Simulation summary

Within r2SCAN+D3(BJ), C6H12N2PdS4 [P-1, no. 2] (remark: doubtful) is found to have a m_e* of 4.72 m0. Cd6S2SeTe3 [Cm] (-2% biaxial strain in the (001) plane) was studied in PET-OMAD-S+D3(BJ) (machine-learned potential), where its E_strain equals 3.714 meV atom⁻¹ and its average of the two in-plane principal stresses (tension taken as positive) equals -1.036 GPa. Within PBEsol+D3(BJ), HgZnSb [P63mc, no. 186] (remark: doubtful) is found to have a D(E) averaged from about 0.2 eV below to about 0.2 eV above E_F of 0.452 states/eV per atom. Within DFT-HSE06, Pb4SrTe2Se3 [Cm, no. 8] is found to have a calculated VBM–CBM gap of 1.52 eV. TiZrHfSe6 [Cm, no. 8] (under uniaxial strain of +2% in the [100] direction) was studied in DFT (LDA), where its calculated VBM–CBM gap equals 0.00 eV. Cd7Pt [Fm-3m, no. 225] was studied in DFT-r2SCAN, where its volume equals 19.8 Å³/atom. Nb3RuC2N2 [P3m1, no. 156] (lattice parameters set to TaNb3C2N2 values) was studied in HSE12+SOC, where its D(E) averaged from about 0.2 eV below to about 0.2 eV above E_F equals 0.299 states/eV per atom. Hf3VN [Pm-3m] (on the lattice of Hf3TaN) was studied in DFT-HSE06, where its magnetic moment per atom equals 0.39 μB/atom. Within DFT-HSE06, Pb2CdBr6 [R-3m, no. 166] is found to have a m_e* of 0.38 m0. C6HF2N3O6 [C2] was studied in HSE06+D3, where its m_e* equals 2.85 m0. 21R-silicon carbide (under uniaxial strain of -3% in the [1-100] direction) was studied in DFT-PBEsol, where its calculated minimum vertical band gap equals 2.755 eV. In the lab, unstrained SiC (3C, F-43m) shows a smallest direct gap of 6.0 eV (298 K). TaNb3P8 [P1] (+3.6% biaxial strain in the (001) plane) was studied in DFT-PBEsol, where its volume equals 16.3 Å³/atom. Within DFT-PBEsol, SrFeN2 [Cmce] (+0.75% biaxial strain in the (100) plane) is found to have a volume of 13.7 Å³/atom. Within DFT-HSE06, Al6MnLa [P4/mmm, no. 123] (opposite spins on successive (110) layers) is found to have a D(E) averaged from about 0.4 eV below to about 0.4 eV above E_F of 0.384 states/eV per atom and a maximum site-projected spin moment of 3.422 Bohr magnetons. C5H3BrN2O2 [P1, no. 1] (at 4 GPa) was studied in DD-r2SCANH+SOC, where its calculated VBM–CBM gap equals 4.02 eV. Within EAM (force field), Pt2Cu3 [R-3m] is found to have a volume of 13.1 Å³/atom. Within SevenNet-0 (machine-learned potential), InLuSe2 [R-3m, no. 166] is found to have a volume of 28.0 Å³/atom. Within DFT-PBEsol, FeCo2Ga [P4/mmm] is found to have a magnetic moment per atom of 1.21 μB/atom. In experiments on FeCo2Ga (Heusler), the saturation moment per atom is 1.26 μB. NiAl2S4 [C2/m] was studied in AM05, where its volume equals 15.9 Å³/atom. AgCs2SiBr5Cl [I4mm, no. 107] was studied in DFT-HSE06 (remark: doubtful: this method may have relaxed the cell to another structure than the given one; without LO-TO splitting), where its maximum zone-center phonon frequency (no LO-TO splitting) equals 328 cm-1. Within DFT-r2SCAN, Mg2CdZnO4 [P3m1] (+2.4% biaxial strain in the (0001) plane) is found to have a lowest zone-centre optic mode frequency (negative when imaginary) of 56.71 cm-1. Within DFT-r2SCAN, ZrTi2PtSi4 [Pm] (+1.6% biaxial strain in the (001) plane, other dimensions held) is found to have a D(E) averaged from about 0.2 eV below to about 0.2 eV above E_F of 0.489 states/eV per atom, an E_strain of 7.822 meV atom⁻¹ and an average of the two in-plane principal stresses (tension taken as positive) of 4.834 GPa. Within DD-r2SCANH, ScInBr6 [Fm-3m] is found to have a calculated VBM–CBM gap of 2.79 eV. Within r2SCAN+rVV10, MnGeSe4 [C2/m, no. 12] is found to have an enthalpy of formation of -0.44 eV atom⁻¹. Pt2Co3 [P-3m1, no. 164] (under biaxial strain of +0.75% in the (0001) plane) was studied in WC, where its D(E) averaged from about 0.2 eV below to about 0.2 eV above E_F equals 1.000 states/eV per atom, its spin polarization near the Fermi level equals -37.86 % and its maximum site-projected spin moment equals 1.872 Bohr magnetons. CsRbAgBi [Ama2] was studied in DFT-r2SCAN, where its transverse wave speed c_T in a polycrystalline solid equals 0.993 km/s and its Debye temperature from elastic wave velocities equals 95.22 K. Pt5Mn4 [I4/mmm, no. 139] was studied in DFT-HSE06 (remark: not the ground state), where its calculated VBM–CBM gap equals 0.00 eV. Within DFT-PBEsol, AlZn2AgTe4 [I-42m, no. 121] (remark: without LO-TO splitting) is found to have a maximum zone-center phonon frequency (no LO-TO splitting) of 309 cm-1. Within EAM (force field), Mo4TaNi [Cmmm, no. 65] is found to have a lowest zone-centre optic mode frequency (negative when imaginary) of 111.0 cm-1. Na2N2F [C2/m, no. 12] was studied in DFT-r2SCAN, where its D(E) averaged from about 0.2 eV below to about 0.2 eV above E_F equals 0.343 states/eV per atom. HgAgS [Ima2, no. 46] was studied in HSE06+D3(BJ), where its calculated VBM–CBM gap equals 1.70 eV. Within r2SCAN+D3(BJ), C6FCl2N3O6 [C2, no. 5] (at 1.5 GPa) is found to have a m_e* of 3.18 m0.